DFT results

Calculations on Ni<sub>8</sub>PtCo<sub>2</sub> (C2/m) with EAM (force field) yield an incompressibility of 189 GPa.
Calculations on AlPd<sub>2</sub>Zr<sub>2</sub>Sb (I-42d) with SevenNet-l3i5 (machine-learned potential) yield an incompressibility of 126 GPa.
With SevenNet-0 (machine-learned potential), we obtain for ScSr<sub>2</sub>O<sub>3</sub>F (P4/nmm) an incompressibility of 91 GPa.
With SevenNet-0 (machine-learned potential), we obtain for Sn<sub>3</sub>La<sub>6</sub>O<sub>2</sub> (I4/mmm) an incompressibility of 56 GPa.
Calculations on RbGaPH (P3m1) with PBEsol yield an incompressibility of 39 GPa.
Calculations on Zn<sub>3</sub>Cd<sub>2</sub>STe<sub>4</sub> (R3m) with Stillinger-Weber (force field) yield an incompressibility of 52 GPa.
Calculations on BaSr2Al2SnO9 (P-3m1) with MACE-MPA-0 (machine-learned potential) yield an incompressibility of 148 GPa.
With PET-OMat-S (machine-learned potential), we obtain for Sn<sub>2</sub>Ni<sub>2</sub>Sb (P2<sub>1</sub>/m) an incompressibility of 82 GPa.
With SevenNet-0 (machine-learned potential), we obtain for Al<sub>3</sub>Sc<sub>4</sub>N<sub>7</sub> (R3m) an incompressibility of 259 GPa.
Calculations on NbTiSb (I4mm) with PET-MAD-S 1.6 (machine-learned potential) yield an incompressibility of 137 GPa.
With SevenNet-0 (machine-learned potential), we obtain for LuScInF7 (Immm) an incompressibility of 71 GPa.
Calculations on Cu<sub>2</sub>K<sub>4</sub>AsSb (Amm2) with r2SCAN yield an incompressibility of 22 GPa.
Calculations on Sn<sub>4</sub>CuNiCa<sub>2</sub> (Amm2) with PBEsol yield an incompressibility of 63 GPa.
With PET-MAD-S 1.6 (machine-learned potential), we obtain for W<sub>2</sub>Mo<sub>3</sub>NbCN<sub>5</sub> (Pm) an incompressibility of 283 GPa.
With MACE-MPA-0 (machine-learned potential), we obtain for AgAuCaSr (F-43m) an incompressibility of 33 GPa.
With PBEsol, we obtain for Ge<sub>11</sub>C (C2) an incompressibility of 64 GPa.
With PET-OMAD-S (machine-learned potential), we obtain for TaSi<sub>6</sub>C<sub>7</sub> (R3m) an incompressibility of 209 GPa.
With MACE-MPA-0 (machine-learned potential), we obtain for Hg<sub>2</sub>PdZr (P4/mmm) (remark: doubtful: it relaxed to a cell whose proportions differ from the given one's by over 8%) an incompressibility of 95 GPa.
Calculations on ZnCoHfSc (P4mm) with PET-OMat-S (machine-learned potential) yield an incompressibility of 99 GPa.
With PET-MAD-S 1.6 (machine-learned potential), we obtain for GaAl<sub>3</sub>Hg<sub>2</sub>Se<sub>4</sub> (Cm) an incompressibility of 18 GPa.
With MACE-MPA-0 (machine-learned potential), we obtain for Sn<sub>3</sub>Mg<sub>4</sub> (Immm) an incompressibility of 45 GPa.
With SevenNet-l3i5 (machine-learned potential), we obtain for Pd8AuZn2 (C2/m) an incompressibility of 152 GPa.
With HSE06, we obtain for perovskite CsCaH3 (Pm-3m) an incompressibility of 24 GPa.
Calculations on NiZr<sub>2</sub>Ge<sub>2</sub> (C2/m) with PBEsol yield an incompressibility of 155 GPa.
Calculations on CdBeSi<sub>2</sub>P<sub>4</sub> (I-4) with PBEsol yield an incompressibility of 89 GPa.
With MACE-MPA-0 (machine-learned potential), we obtain for CoTi<sub>3</sub>Zr<sub>3</sub>Se<sub>2</sub> (P-62m) an incompressibility of 145 GPa.
With MACE-MPA-0 (machine-learned potential), we obtain for Ti<sub>2</sub>Ga<sub>3</sub>AlO<sub>10</sub> (Cm) an incompressibility of 155 GPa.
With PBEsol, we obtain for La3AlO (Cmcm) an incompressibility of 61 GPa.
With PET-OMat-S (machine-learned potential), we obtain for IrRuCaSi<sub>2</sub> (I-4m2) an incompressibility of 128 GPa.
Calculations on SnIrHf (F-43m) with PBEsol yield an incompressibility of 159 GPa.
With SevenNet-0 (machine-learned potential), we obtain for Fe2Se2S (C2) (remark: doubtful: it relaxed to a cell whose proportions differ from the given one's by over 8%) an incompressibility of 74 GPa.
Calculations on HfIrCoAl (F-43m) with PET-OMat-S (machine-learned potential) yield an incompressibility of 188 GPa.